{"formula": "NaP2BiSe6", "sg": "P21", "case": "-1% biaxial strain in the (001) plane", "xc": "revPBE+D3(BJ)", "remark": "doubtful: the k-points may have missed a band edge, or a crossing of bands", "electron effective mass m* [m_e]": 1.32}
{"formula": "EuAu2Sn", "sg": "Fm-3m", "case": "+1.2% biaxial strain in the (110) plane", "xc": "GGA-PBEsol", "remark": "doubtful", "average DOS within approximately ±0.2 eV of the Fermi level [states/eV per atom]": 1.050, "spin polarization ratio near the Fermi energy [%]": 65.49}
{"formula": "CMo2N3Ti2", "sg": "P3m1, trigonal", "xc": "PET-OMat-S (machine-learned potential)", "lowest zone-center optical phonon frequency (negative if imaginary) [cm^-1]": 107.7}
{"formula": "MgCdNF", "sg": "P3m1", "xc": "MACE-MPA-0 (machine-learned potential)", "remark": "without LO-TO splitting", "highest Γ-point phonon frequency [cm^-1]": 542}